DFT results

| crystal | space group | system | method | onset of strong absorption (10 per μm) [eV] | reflectance at 589 nm [%] | refractive index at 589 nm | extinction coefficient at 589 nm | refractive index at 193 nm | extinction coefficient at 193 nm | experiment |
|---|---|---|---|---|---|---|---|---|---|---|
| SnZrSi2O8 | I-4 | 1 + 1 superlattice | SCAN | 4.432 | 11.87 | 2.051 | 0.000 | 2.303 | 0.502 | - |
| indium monosulfide | Pnnm | - | PBEsol | 1.865 | 36.89 | 3.970 | 0.679 | 1.741 | 2.190 | - |
| CaSb2O4 | C2/m | - | HSE06 | 4.341 | 14.96 | 2.261 | 0.000 | 2.338 | 1.202 | - |
| Cd3S2Se | Cc | - | TASK | 3.794 | 15.56 | 2.303 | 0.001 | 2.419 | 0.892 | - |
| aluminum arsenide | P42/mnm | - | r2SCAN | 3.084 | 27.21 | 3.181 | 0.004 | 1.636 | 2.730 | AlAs (sphalerite, F-43m): refractive index 3.2 (at 540 nm) |
| BaPbTi2O6 (barium lead titanium oxide) | P4mm | 2 + 2 superlattice | DD-PBE0 | 4.236 | 17.67 | 2.451 | 0.000 | 2.197 | 1.156 | - |
| B2AsP | P-4m2 | 2 + 2 superlattice | MGGAC | 4.131 | 24.55 | 2.964 | 0.002 | 5.051 | 2.958 | - |
| germanium disulfide | P42/nmc | - | HSEsol | 4.276 | 18.99 | 2.545 | 0.000 | 2.748 | 2.221 | GeS2 (amorphous): refractive index 2.1635 (at 532 nm) |
| Cd2ScLaCs2S6 | C2/m | 1 + 1 superlattice | r2SCAN | 3.174 | 17.44 | 2.434 | 0.000 | 2.120 | 1.340 | - |
| CaBiSbO4 | C2/m | 2 + 2 superlattice | HSE06 | 4.186 | 15.63 | 2.308 | 0.000 | 2.351 | 1.252 | - |
| TiO2-II | Pbcn | - | r2SCANh | 4.118 | 19.29 | 2.566 | 0.000 | 1.899 | 1.643 | TiO2 (anatase, I41/amd): refractive index 2.554 (at 589 nm) |
| Rb2Sn2AsBi | P3m1 | - | LAK | 1.580 | 37.06 | 3.621 | 1.289 | 0.839 | 1.400 | - |
| chalcopyrite CuBSe2 | I-42d | - | TASK | 3.085 | 25.27 | 3.022 | 0.000 | 2.648 | 1.405 | - |
| aluminum telluride | I41md | - | TPSS | 2.978 | 24.52 | 2.962 | 0.012 | 1.428 | 2.193 | - |
| YScC3N6 | Cm | 1 + 1 superlattice | mBEEF | 3.640 | 15.93 | 2.328 | 0.000 | 1.911 | 1.013 | - |
| BiSbNb2O8 | Cm | 1 + 1 superlattice | r2SCAN+rVV10 | 3.605 | 20.46 | 2.652 | 0.000 | 2.088 | 1.740 | - |